First-principles data

1. gas-phase dissociative electron attachment e⁻ + HNsBu2 → CH3CH2CH(CH3)NH + CH3CHCH2CH3⁻, parent molecule: di-sec-butylamine: r2SCAN-D4//ωB97X-D3(BJ) (remark: not checked against measurements) thermochemical onset at 0 K 3.31 eV
2. alpha-Ga2O3 (space group R-3c), Y on Ga's site, neutral, 1e20 defects/cm³, 300 K, relaxation-time approximation: PBEsol (partly with r2SCAN force constants) + T-matrix and Boltzmann transport (remark: the same calculation in r2SCAN missed its lab check) phonon frequency at 50% cumulative lattice thermal conductivity 2.4 THz, MFP at the 50% point of the phonon thermal conductivity accumulation function 57 nm
3. OH-terminated amorphous SiO2 (4.1 OH nm⁻²), surface O atom (bonded to Si, and to Si of the adsorbate; 0.4 Å below the adsorbate-free surface's top heavy atom) beside the adsorbed product of the step O-Si(nPr)Cl2* + H2O → O-Si(nPr)Cl(OH)* + HCl (earlier: Si(nPr)Cl3 binds at O-H and loses Cl as HCl), adsorbed at a surface density of 0.69 × 10¹⁴ per cm²: HSE06 ΔSCF on r2SCAN+rVV10 geometries (remark: its lab check passed, but had no case like this; one small patch, and a learned potential made the glass; the surface is metastable, as it has a lower form; the product may have lower forms) O 1s XPS binding energy referred to the vacuum level of the surface before adsorption and calibrated to a single measured peak 538.05 eV, O 1s relative binding energy (substrate line set to zero) -0.12 eV
4. pair of neutral Al and Bi atoms in vacuum, lowest-energy state found, zero impact parameter, as a function of c.m. collision energy: scalar-relativistic CCSD(T) (remark: not checked against measurements; lacks spin-orbit coupling, which matters here) r_min at 1 eV 1.992 Å, r_min at 3 eV 1.861 Å, r_min at 10 eV 1.634 Å, r_min at 30 eV 1.371 Å, r_min at 100 eV 1.074 Å
5. the reaction Mo((CH3)3CN)2(N(CH3)2)* → Mo((CH3)3CN)(N(CH3)2)* + (CH3)3CN* on Mo(110): RPBE//rev-vdW-DF2 (remark: this method puts whole depositions too far uphill) reaction energy for separately adsorbed reactants and products -1.37 eV
6. HF attack on the germanium model cluster GeF3-GeH3 with Ge–Ge bond rupture in aqueous solution, 1 M etchant, 3 more waters treated explicitly, associative channel: PBE0-D3(BJ)/SMD//B3LYP-D4 (remark: this method missed its lab check; ωB97M-V's barriers for Ge and SiGe are far above those from measured etch rates) Gibbs free energy of activation ΔG‡ at 25 °C for the greatest climb from the reactants or any previously reached minimum 185.2 kJ mol⁻¹, log10 of the Eyring rate constant per bond (s⁻¹) at 25 °C and 1 M etchant -19.6
7. pair of neutral Cl and As atoms in vacuum, lowest electronic state found, relative to the separated-atom limit: scalar-relativistic PBE0 (remark: not checked against measurements) interaction energy at a separation of 0.2 Å 10477.9 eV, interaction energy at a separation of 0.25 Å 6441.4 eV, interaction energy at a separation of 0.3 Å 4164.0 eV, interaction energy at a separation of 0.35 Å 2833.3 eV, interaction energy at a separation of 0.4 Å 2020.0 eV, interaction energy at a separation of 0.45 Å 1490.6 eV
8. Sc-doped zinc-blende AlN (41.7% of cations replaced), zero stress, one Al28Sc20N48 special quasirandom structure (SQS): r2SCAN+rVV10 average Bader charge per Al atom 2.48 e, average Bader charge per Sc atom 1.86 e, average Bader charge per N atom -2.22 e
9. pristine RuAl (110) facet, C atom (in C6H18N3Si; bonded to 3 H and N; one of 6 alike) of reacted SiH(NMe2)3 (split into C6H18N3Si (on Ru) and H (on Ru)), adsorbed at a surface density of 1.00 × 10¹⁴ per cm²: RPBE ΔSCF on r2SCAN+rVV10 geometries (remark: not checked against measurements; other products may be lower; the hole is probably overscreened in this small cell; a charge-transfer final state, so the main line may lie higher) C 1s core-level shift relative to C bonded to 3 H and N in gas-phase SiH(NMe2)3, with the work function of the adsorbate-free surface added -0.55 eV
10. pair of neutral Ti and Y atoms in vacuum, lowest state found, V(r)/(Z_1Z_2e²/4πε_0r): scalar-relativistic r2SCAN (remark: not checked against measurements) screening function Φ(R = 0.6 Å) 0.0414, screening function Φ(R = 0.7 Å) 0.0292, screening function Φ(R = 0.8 Å) 0.0204
11. InGaZnO4 (indium gallium zinc oxide) (space group P2/m), Al-vacancy pair (Al_{Zn}–V_{In}), Ga and Zn ordered in rows, charge -1, spin 1/2, on the In site with 6 O at a mean 2.19 Å, about Cs symmetry, nucleus: Al with 4 O at 1.75 to 1.84 Å, part of the defect, 5.74 Å from the atom with the most spin: hybrid DFT (HSE06) ²⁷Al quadrupolar coupling constant -2.22 MHz, electric field gradient asymmetry parameter 0.44, Voronoi spin population of the atom 0.000 electrons
12. Al(CH3)2Cl on Ru(0001): optB88-vdW//rev-vdW-DF2 (remark: the same calculation in rev-vdW-DF2 missed its lab check; some starts fell apart, so it may be short-lived) adsorption energy (negative values indicate binding) -1.78 eV, E_form using solid Al and CH4, HCl and H2 gases as references -1.85 eV
13. amorphous Ta2O5 surface with an OH density of 4.7 nm⁻², full inhibitor layer of acetylacetone (enol) (bound by Hacac + OH* → C5H7O2* + H2O), grafting density 3.1 molecules/nm², 1.27 nm² simulation cell: r2SCAN+rVV10 (remark: one patch of a glass that a learned potential made; the slab has a lower form) slab highest occupied molecular orbital (HOMO) energy, E − E_vac -5.22 eV, conduction-band edge of the slab with respect to the vacuum level -2.57 eV
14. BH2(a) → BH(a) + H(a) on the W(110) facet: RPBE//rev-vdW-DF2 barrier height from the adsorbed reactant to the transition state 0.34 eV
15. m-HfO2, Y-vacancy pair (Y_{Hf}–V_{O}), charge 0, spin 1/2, on the O site with 3 Hf at a mean 2.08 Å, about C1 symmetry, nucleus: Hf with 6 O at 2.04 to 2.23 Å, 3.45 Å from the atom with the most spin: hybrid DFT (HSE06) Voronoi spin population of the atom 0.208 electrons, s-orbital spin population in the atom's PAW sphere 0.003 electrons, Np↑ − Np↓ in the atom's PAW sphere 0.006 electrons, d-orbital spin population in the atom's PAW sphere 0.090 electrons
16. near-interface Si dangling bond with three O neighbours in SiO2/Si(001) (model 2), at a depth of 2.6 Å in amorphous SiO2 from interface 1: hybrid DFT (HSE06) (remark: one site in one model; one charge is only metastable; this method missed its lab check) (0/-1) charge transition level above the Si VBM 1.50 eV, thermodynamic transition level (0/-1), energy below the conduction band minimum of Si -0.37 eV, E(0/-1) − EV, with EV of amorphous SiO2 5.26 eV, separation between the amorphous SiO2 conduction-band edge and the 0/-1 trap level, EC − Et 2.21 eV
17. SiC (space group P63mc), recoiling C atom, 4H polytype, on one of the polytype's inequivalent sites, bonded to 4 Si, 192-atom cell at 0 K, kicked along [-0.03 -0.97 1 0.8], 57° from pointing at a bonded neighbour, on a line that passes 1.6 Å from the Si atom 4.1 Å ahead, one trajectory after a recoil of 22.6 eV: PBEsol on r2SCAN geometries (remark: not checked against measurements) max. PE over trajectory frames (perfect lattice taken as zero) 18.20 eV
18. unsupported 2-cation-layer (111) slab cleaved from ferroelectric o-ZrO2 (Pca21), polar axis along c, 4 × (O → 2 F) per face per 46 Å² cell, face polarity as cut: r2SCAN+rVV10 (remark: not checked against measurements; the film left that phase as it relaxed, and what it became depends on the search; the phase may yet survive in DFT) cation Bader charge averaged over cation layer 1 (layer 1 at the positive polar face) 2.77 e, cation Bader charge averaged over cation layer 2 (layer 1 at the positive polar face) 2.76 e
19. the gas-phase ion-pair formation e⁻ + WOF4(AsH3) → WOF4⁻ + AsH3⁺ + e⁻: ωB97M-V//ωB97X-D3(BJ) (remark: not checked against measurements) thermochemical onset at 0 K 7.57 eV
20. interstitial H in amorphous In-Zn oxide (In:Zn = 1:3), charge -1, with H bonded to Zn at 1.58 Å, In at 1.95 Å, and 2.54 Å from the nearest O: DFT (r2SCAN) (remark: a learned potential made the glass; this method's wavenumbers just missed their lab check) highest-frequency H vibrational mode (harmonic) 1843 1/cm, net atomic charge of H from Bader analysis -0.44 e
21. gaseous Hf(NMe2)2(NEtMe), name: bis(dimethylamido)(ethylmethylamido)hafnium: B2GP-PLYP-D3(BJ)//ωB97X-D3(BJ) (remark: not checked against measurements) vertical IP 5.30 eV, adiabatic ionization energy 5.12 eV
22. pair of neutral Sr and Rh atoms in vacuum, lowest state found, V(r)/(Z_1Z_2e²/4πε_0r): scalar-relativistic r2SCAN (remark: not checked against measurements) screening function Φ(R = 2.2 Å) -0.000191
23. amorphous In-Ga-Zn oxide (In:Ga:Zn = 1:2:1), Ga atom (neighbours O at 1.83, 1.85, 1.85 and 1.85 Å; nearest metal In at 2.99 Å; 2.72 Å from the defect) at interstitial H (charge 0; as H on metal; nearest metals Zn at 1.9 Å, Ga at 2.7 Å, Ga at 3.0 Å, Ga at 3.2 Å and Zn at 3.4 Å): HSE06 on r2SCAN geometries (remark: a learned potential made the glass; the structure isn't a minimum in HSE06; this form is never the stable one in HSE06) s-orbital spin population in the atom's PAW sphere -0.001 electrons, np↑ − np↓ within the atomic PAW sphere -0.002 electrons, d-orbital spin population in the atom's PAW sphere 0.001 electrons
24. perovskite BaTiO3 with 2 Hf for Ti in 8 formula units, one quasi-random cell, stress-free, space group Cm, pseudocubic axes a ≤ b ≤ c: DFT (PBEsol) (remark: not checked against measurements; the cell is polar, so this may be a frozen ferroelectric's response; includes local shifts around the defects) point-charge polarization with formal ionic charges 20.9 μC/cm2
25. AlN(10-10), with one F on each top Al and one H on each top N, after adsorbing 8.6 HF per nm², 0.93 nm² cell: r2SCAN+rVV10 (remark: a rebuilt layer, which a real surface needn't reach; from a provisional projection) mean ICOHP of the intact Al–N back bonds before modification, for surface Al bonded to 1 F of the added atoms -5.53 eV, mean ICOHP of the intact Al–N back bonds after modification, for surface Al bonded to 1 added F -5.45 eV
26. amorphous Si3N4 with surface densities of 4.3 NH2 and 4.3 NH per nm², butylamine adsorbed, surface cell area 1.16 nm²: r2SCAN+rVV10 (remark: not checked against measurements; one patch of a glass that a learned potential made; the slab has a lower form) adsorption energy for molecular (undissociated) adsorption, negative if favourable -0.91 eV
27. wurtzite GaN, H_{i} migration, path: the lowest for long-range travel within one plane, charge +1: DFT (PBEsol) (remark: a rival form or path lies close; not checked against measurements) pressure derivative of the migration barrier, dE_m/dP -4.4 Å³, slope of migration energy vs. tensile biaxial strain in the (001) plane 87 meV/%, minimum strain derivative of the migration barrier over orientations, uniaxial stress along [100] (tensile strain positive) -4 meV/%, (∂Em/∂ε)_max over orientations, uniaxial stress along [100], tension positive 96 meV/%
28. interstitial H in amorphous Ga-Zn oxide (Ga:Zn = 1:1), charge -1, with H bonded to Zn at 1.62 Å, Zn at 1.69 Å, and 2.52 Å from the nearest O: DFT (r2SCAN) (remark: a learned potential made the glass; this method's wavenumbers just missed their lab check) highest-frequency H vibrational mode (harmonic) 1734 1/cm, net atomic charge of H from Bader analysis -0.40 e
29. gaseous GeMeI, name: iodo(methyl)germanium: ωB97M-V//ωB97X-D3(BJ) energy of the optimised cation relative to the vertically ionised molecule -0.30 eV, ΔE_relax (anion, neutral geometry → anion geometry) -0.20 eV
30. gaseous PbS2⁻, doublet, anion of: lead disulfide: ωB97X-D3(BJ) net atomic charge of lead in the Hirshfeld scheme 0.17 e, Hirshfeld atomic charge of each S -0.58 e, integrated spin density on the Pb atom (Hirshfeld partitioning) 0.30, Hirshfeld spin population ρ_spin of each S 0.35
31. H-capped (001) face of silicon with 2×1 periodicity, band of the antisymmetric B-H stretch of BH2 bonded to two Si (one mode per cell) at the reacting site after the step BH3(g) + H* → BH2* + H2(g) (at a surface Si atom), 2.4 nm² surface cell: DFT (PBEsol) (remark: not checked against measurements; the product may have lower forms; rough, from few k-points) total in-plane IR intensity per cell (both components added) 55 km/mol
32. Cu (space group Fm-3m), free-standing 1.86 nm thick (111) film, 9 layers of atoms, upper face decorated with ordered hydrogen adatoms (9 nm⁻²), J ∥ [1-21], T = 300 K: DFT (r2SCAN) (remark: not checked against measurements) Sharvin conductance per width GSh/W at a Fermi-level offset of -0.2 eV 22.4 G₀/nm, Sharvin conductance per width GSh/W at a Fermi-level offset of -0.1 eV 22.0 G₀/nm, Sharvin conductance per width GSh/W at a Fermi-level offset of +0.1 eV 20.8 G₀/nm, Sharvin conductance per width GSh/W at a Fermi-level offset of +0.2 eV 20.5 G₀/nm